First-principles data

Compound  Space group  Case  Method  Remark  Result
interstitial H near the interface of SiO2 on Si(001) under 1.5% biaxial tension  -  8.2 Å into the Si from interface 1, bonded to 2 Si at charge +1, bonded to 1 Si at charge -1  DFT-HSE06  one site in one model; this method missed its lab check  effective U for charge state 0 -0.04 eV
Si dangling bond (backed by three O) with added H near the interface of SiO2 on Si0.75Ge0.25(110) strained to Si  -  4.3 Å into the amorphous SiO2 from interface 2  DFT-HSE06  one site in one model  net spin moment, q = 0 0.00 μB
TiNI2(a) → TiNI(a) + I(a) on TiN(100)-N/Ti  -  -  r²SCAN+rVV10//rev-vdW-DF2  the same calculation in rev-vdW-DF2 missed its lab check; the saddle has no imaginary mode on a rigid slab  intrinsic activation energy of the surface step, from the adsorbed reactant 1.29 eV
GaCu2Ba  R-3m, #166  r2SCAN structure  r²SCAN + spin-orbit coupling  -  resistivity–mean free path product for transport along a, constant-λ approximation 10.6 ×10⁻¹⁶ Ω m²; (ρ₀λ)_c, constant mean free path 51.0 ×10⁻¹⁶ Ω m²; ρλ (constant λ, from direction-averaged σ) 14.4 ×10⁻¹⁶ Ω m²
dissociation of adsorbed CH2C(O)O into adsorbed CHC(O)O and H on Rh(211)  -  -  harmonic transition-state theory on RPBE//rev-vdW-DF2  -  log10(kf/s⁻¹) at 200 °C 4.9; log10(kf/s⁻¹) at 300 °C 6.3; log10(kf/s⁻¹) at 400 °C 7.4; log₁₀(k_−1/s⁻¹), reverse step, per site with θ = 1 for each reacting adsorbate, T = 300 °C 6.8
two-atom system of uncharged Ge and Tc in free space  -  lowest electronic state found, relative to the separate atoms  scalar-relativistic MP2  not checked against measurements  interaction energy at a separation of 1.8 Å 0.209 eV; interaction energy at a separation of 2 Å -1.428 eV
monoclinic HfO2  P21/c, #14  O-site Br, charge +1, on the O site with 3 Hf at 2.04 to 2.14 Å  DFT-r2SCAN  such values missed their lab check  initial-state O 1s core-level binding energy shift relative to the pristine crystal for an atom 2.6 Å from the defect center 0.11 eV; initial-state O 1s BE shift vs. pristine bulk (one atom at 2.7 Å from the defect center, lower-valued of 2 distinct environments there) -0.02 eV; initial-state O 1s core-level binding energy shift relative to the pristine crystal for an atom 2.7 Å from the defect center (higher value of 2 inequivalent site types at that distance) 0.24 eV; initial-state O 1s core-level binding energy shift relative to the pristine crystal for an atom 2.8 Å from the defect center 0.19 eV; initial-state O 1s BE shift vs. pristine bulk (one atom at 2.9 Å from the defect center, lower-valued of 2 distinct environments there) 0.14 eV; initial-state O 1s core-level binding energy shift relative to the pristine crystal, averaged over 2 atoms at 2.9 Å from the defect center (higher value of 2 inequivalent site types at that distance) 0.24 eV
the Si adatom on Ca-terminated CrB-type CaSi(010)  -  ideal cut, lowest-energy termination  DFT-PBEsol  not checked against measurements  E_form^eff (T = 300 °C, vs. bulk crystal at exact stoichiometry) 0.60 eV
amorphous Ga-Zn oxide (Ga:Zn = 1:1)  -  O atom (neighbours Ga at 1.93 Å (which has 5 O), Zn at 2.00 Å (5 O), Zn at 2.01 Å (4 O), Zn at 2.06 Å (4 O)), defect-free, quenched sample 2  HSE06 ΔSCF on r²SCAN geometries  not checked against measurements; a learned potential made the glass  O 1s XPS binding energy shift vs. the mean over O atoms in the defect-free film -0.23 eV
hydroxyl-covered (0001) face of alpha-Al2O3 with 15.3 bridged OH groups/nm²  -  band of the O-H stretch of weakly hydrogen-bonded OH bonded to two Al and Hf (2 modes per cell) at the reacting site after the step O-H* + O-HfCl3* → (O)2HfCl2* + HCl (earlier: HfCl4 binds at O-H and loses Cl as HCl), 1.4 nm² cell  DFT-PBEsol  not checked against measurements; the product may have lower forms  infrared band strength per cell for out-of-plane polarisation 51 km/mol
AlN  -  O interstitial, in its lowest form at each charge  DD-r²SCAN  not checked against measurements  lowest principal elastic dipole moment at charge 0 (positive sign: defect expands the lattice) 7.3 eV; P2 (q = 0), elastic dipole tensor eigenvalue with P1 ≤ P2 ≤ P3 (positive for expansion) 12.2 eV; highest principal component of the elastic dipole tensor, P_max (charge state 0, positive for expansion of the host) 17.5 eV
Hf0.5Zr0.5O2:Be (Pca2₁, 6.25% cation-site substitution, 3.12% of O sites vacant for charge balance)  -  stress-free, one quasi-random Hf15Zr15Be2O62 cell, single domain, axis 1 the long one and 3 along the polarization as counted from fluorite  DFT-r2SCAN  not checked against measurements  piezo coefficient d33 -0.2 pm/V; piezo coefficient d31 -2.8 pm/V; piezo coefficient d32 -1.7 pm/V; piezo coefficient d15 -0.8 pm/V; piezo coefficient d24 10.2 pm/V; clamped-film piezoelectric coefficient d33,f along c -1.51 pm/V
HfO2/SiO2/(001) Si heterostructure  -  O atom (bonded to 2 Si at 1.62 Å with an angle of 147°; 3.3 Å from the defect's centre; 2.5 Å into the amorphous SiO2 from the Si/SiO2 interface at the channel's upper face) at a Si dangling bond (backed by two Si and one O) with added OH (charge 0; 0.2 Å into the amorphous SiO2 from the Si/SiO2 interface at the channel's upper face) in a stack  r²SCAN ΔSCF on HSE06 geometries  atoms' shifts narrowly missed their lab check; one small model of the interface  defect-induced shift in the O 1s binding energy of the same atom 0.15 eV
ZnGaInO4  P2/m, #10  In vacancy defect, Ga and Zn ordered in rows, charge 0, spin 1/2, on the In site with 6 O at a mean 2.19 Å, about C1 symmetry, nucleus: In with 6 O at 2.08 to 2.41 Å, 2.41 Å from the atom with the most spin  r²SCAN on HSE06 geometries  the state is in doubt  CQ(¹¹⁵In) 216 MHz; net spin within the atom's Voronoi cell -0.002 electrons
amorphous WO3 with 4.1 OH per nm² (a model of tungsten's native oxide)  -  reaction MoOF4 → MoOF3* + F*, 1.46 nm² cell, gas at 10 Pa  transition-state theory on HSE06-D3(BJ)//r²SCAN+rVV10  r2SCAN+rVV10 missed its lab check on sticking probabilities; one patch of a glass that a learned potential made; other bonds change too; with estimated vibrations  decadic logarithm of the rate coefficient in s⁻¹ for reaction out of the adsorbed state at 250 °C 8.4
first intermediate in the wet etching of silicon nitride by HF2⁻(aq), modeled as Si-N bond breaking in the Si(NH2)3-NHSiH3 cluster  -  3 further explicit waters, etchant at 1 mol/L, associative path; at this point: adduct  B3LYP-D4/C-PCM  -  r(Si–N_leaving) 1.743 angstrom; new Si–F bond length 1.733 angstrom; angle of the new bond relative to the bond to the leaving group 90 °
180°-twisted HfSe2 bilayer with AbC AcB stacking  -  under a vertical pressure of 4 GPa, sites lettered from the bottom, anions in capitals  HSE06 on r²SCAN+rVV10 geometries  not checked against measurements  valence band maximum at the Γ point with respect to the top-surface vacuum level -6.026 eV; fraction of the VBM probability density in layer 1 from the bottom 66 %; fraction of the VBM probability density in layer 2 from the bottom 34 %; E_CBM at M w.r.t. the vacuum above the top surface -4.808 eV; layer 1 contribution to the CBM (layers counted from the bottom) 28 %; layer 2 contribution to the CBM (layers counted from the bottom) 72 %
a-SiO2 with an OH site density of 4.1 sites/nm²  -  reaction O-H* + Ru(dmpd)2 → O-Ru(dmpd)* + Hdmpd (Ru(dmpd)2 = bis(2,4-dimethylpentadienyl)ruthenium) at a full inhibitor layer of acetic acid (bound by AcOH + OH* → C2H3O2* + H2O; 3.4 per nm²), 1.45 nm² cell, gas at 10 Pa  transition-state theory on optB88-vdW//r²SCAN+rVV10  not checked against measurements; from a constrained structure, not a true saddle; one patch of a glass that a learned potential made; the slab has a lower form; with estimated vibrations  Arrhenius activation energy for reaction from the adsorbed state (250 °C) 1.35 eV; decadic logarithm of the rate coefficient in s⁻¹ for reaction out of the adsorbed state at 250 °C 0.5; log10 of the reverse rate constant in s⁻¹ at 250 °C 9.7; log10 of the reaction probability at 250 °C -9.7
reaction of adsorbed Ti(CH3) with adsorbed H to give adsorbed Ti and adsorbed CH4 on the Al-terminated (110) surface of Al3Ti  -  -  harmonic transition-state theory on optB88-vdW//rev-vdW-DF2  the same calculation in rev-vdW-DF2 missed its lab check on barriers; the saddle is only one stage's, and another may be higher; DFT didn't follow the whole path  200 °C forward rate constant per site at unit coverages, log10(k/s⁻¹) 8.9; 300 °C forward rate constant per site at unit coverages, log10(k/s⁻¹) 9.7; 400 °C forward rate constant per site at unit coverages, log10(k/s⁻¹) 10.3; log₁₀(k_−1/s⁻¹), reverse step, per site with θ = 1 for each reacting adsorbate, T = 300 °C 8.4
Cu  Fm-3m, #225  substitutional V on the Cu site at the 1/2⟨110⟩ 60° dislocation, Burgers vector 1/2⟨110⟩, line along ⟨110⟩, glide plane (111), one defect per 7.6 Å of line  r²SCAN on PBEsol geometries  this method missed its lab check  binding energy to the dislocation (positive = attractive) 0.17 eV
bare Si(100)-p(2×2) surface with asymmetric dimers  -  one impact of a neutral 25 eV H atom, incident along the normal, aimed at a point 0.1 Å from the highest Si atom, on a line that passes 0.10 Å from Si at the top and 1.82 Å from Si 1.4 Å below the top, slab at 0 K  DFT-r2SCAN  not checked against measurements; the pseudopotentials make the closest collision's repulsion too low; one trajectory, not a mean; too near zero to tell its sign  residual energy change ΔE (relaxed slab and departed species at rest minus unperturbed slab and free projectile) 0.01 eV
CdPt  P4/mmm, #123  -  DFT-r2SCAN  not checked against measurements  resistivity–mean free path product for transport along a, constant-λ approximation 12.6 ×10⁻¹⁶ Ω m²; (ρ₀λ)_c, constant mean free path 9.33 ×10⁻¹⁶ Ω m²; directionally averaged resistivity–mean free path product, constant-λ approximation 11.3 ×10⁻¹⁶ Ω m²
Co(C2H4)* → Co* + C2H4* on the Co(0001) surface  -  -  r²SCAN+rVV10//rev-vdW-DF2  this method puts whole depositions too far uphill  reaction energy for separately adsorbed reactants and products 0.05 eV
the gas-phase reaction GaCl(OiPr)2 → Ga(OiPr)2 + Cl  -  -  ωB97M-V//PBE0-D3(BJ)  not checked against measurements  BDE_298 423.4 kJ/mol; reaction Gibbs free energy at 298 K and 1 bar 385 kJ/mol; reaction Gibbs free energy at 500 K and 1 bar 358 kJ/mol; reaction Gibbs free energy at 700 K and 1 bar 331 kJ/mol
oxidative attack of CH3C(O)OOH on the Ge–H bond of the SiGe model cluster GeH(SiH3)F-H in aqueous solution  -  3 further explicit waters, etchant at 1 mol/L, multistep oxidation  B3LYP-D4/C-PCM  this method missed its lab check; B3LYP-D4 and ωB97M-V disagree, so the saddle may be misplaced; ωB97M-V's barriers for Ge and SiGe are far above those from measured etch rates  Gibbs free energy rise ΔG (25 °C, between the two barrier-defining points of ωB97M-V) 87.5 kJ/mol
amorphous In-Zn mixed oxide with a molar In-to-Zn ratio of 5:1  -  O atom (bonded to 4 In; 3.19 Å from the defect) at interstitial H (charge -1; as a hydroxyl; nearest metals In at 2.5 Å, In at 2.6 Å, In at 2.6 Å, In at 2.7 Å and In at 3.0 Å)  DFT-r2SCAN  not checked against measurements; a learned potential made the glass; it may ionize in a larger cell; metals trap two of the electrons, and in HSE06 such forms are almost never as stable as charge +1; includes a lasting rearrangement of the glass; without the cell's charged background, about 0.2 eV higher per unit of positive charge; with the core hole its sign may differ  O 1s XPS binding energy shift (initial-state approximation) referenced to the mean of all O sites in the defect-free film -0.45 eV; initial-state contribution to the O 1s binding energy shift, referenced to the same atom with no defect present -0.44 eV
hydroxylated monoclinic ZrO2(-111), with 4.5 bridging OH per nm²  -  bis(2,4-dimethylpentadienyl)ruthenium adsorbed, 1.33 nm² cell  transition-state theory on optB88-vdW//r²SCAN+rVV10  not checked against measurements  Arrhenius activation energy of molecular desorption at 250 °C 1.05 eV; log10 of the molecular desorption rate constant in s⁻¹ at 150 °C 5.1; log10 of the molecular desorption rate constant in s⁻¹ at 250 °C 7.5; log10 of the molecular desorption rate constant in s⁻¹ at 350 °C 9.1; log10 of the molecular desorption rate constant in s⁻¹ at 450 °C 10.3
monoanion [Fe(C6H5O7)(H2O)3]⁻ in water solution  -  octahedral, quintet, ligand bound by 1 alcohol OH and 2 carboxyl O, protonated at coordinated alcohol O; ligand, in any protonation state: citrate  B3LYP-D4/C-PCM with no outer waters  -  O-H bond distance (most positive H) 0.971 angstrom; zero point energy EZP 498.5 kJ/mol; CN(Fe) 6
unmodified nickel (111)  -  ordered monolayer of the thiol C2H6S (R-SH → RS* + ½ H2, R = ethyl), 4.81 molecules per nm², 1 per cell  r²SCAN+rVV10 on rev-vdW-DF2 geometries  this kind of calculation missed its lab check; such changes were mostly too negative  Φ_coated − Φ_uncoated -2.00 eV
amorphous In-Zn mixed oxide with a molar In-to-Zn ratio of 1:2  -  O atom (bonded to 1 In and 3 Zn; 2.94 Å from the defect) at an O vacancy (charge 0; the missing O was bonded to 2 In and 2 Zn; nearest metals In at 2.0 Å, Zn at 2.0 Å, Zn at 2.1 Å, In at 2.4 Å and Zn at 3.4 Å)  DFT-r2SCAN  not checked against measurements; a learned potential made the glass; it may ionize in a larger cell; with the core hole its sign may differ  O 1s XPS binding energy shift (initial-state approximation) referenced to the mean of all O sites in the defect-free film 0.54 eV; initial-state contribution to the O 1s binding energy shift, referenced to the same atom with no defect present 0.12 eV
the gas-phase dissociative electron attachment e⁻ + IrCl2(NH2) → IrCl2 + NH2⁻  -  -  r²SCAN-D4//ωB97X-D3(BJ)  not checked against measurements  thermodynamic energy threshold E_thr at 0 K 2.15 eV
amorphous Si3N4, surface groups: 4.3 NH2/nm² + 4.3 NH/nm²  -  reaction RuO4 → RuO4* (in which the surface's Si-N bond parts) at a full inhibitor layer of methanesulfonic acid (bound by MeSO3H + NH2* → CH3SO3* + NH3; 3.4 per nm²), 1.16 nm² cell, gas at 10 Pa  transition-state theory on HSE06-D3(BJ)//r²SCAN+rVV10  not checked against measurements; a structure isn't fully relaxed; from a constrained structure, not a true saddle; its edge-sharing tetrahedra may be unusually reactive; its electronic state is in doubt; one patch of a glass that a learned potential made; other bonds change too; the final products' energy is unknown; the slab has a lower form; with estimated vibrations  log10 of net reaction events per site per second at 150 °C, disregarding competing reactions -45.9; log10 of net reaction events per site per second at 250 °C, disregarding competing reactions -37.0; log10 of net reaction events per site per second at 350 °C, disregarding competing reactions -30.9